Calculated properties

crystal  symmetry  case  method  remark  result
(010)-oriented PbSn₅Te₆ surface  C2/m  film thickness 20.1 Å  SCAN  doubtful: the gap is so narrow that the bands may be crossed or inverted  theoretical smallest direct gap 0.172 eV
ordered Mg₀.₇₅Hg₀.₂₅Te₀.₂₅Se₀.₇₅  R3m  -  MS2  doubtful: it includes the strain energy of another functional's geometry  energy of mixing from Mg3HgTe4 and Mg3HgSe4 in the P-43m structure 12.57 meV/atom
(010)-oriented MgCu₂In₂S₅ surface  Cm  film thickness 7.9 Å  HSE06  -  ionization energy 5.72 eV
(010)-oriented CaMg₃Zn surface  P2₁/m  film thickness 6.4 Å  r2SCAN  -  mean distance to the nearest neighbour 2.826 Å; distance between the film's outermost nuclei 4.152 Å; shortest distance between two atoms 2.730 Å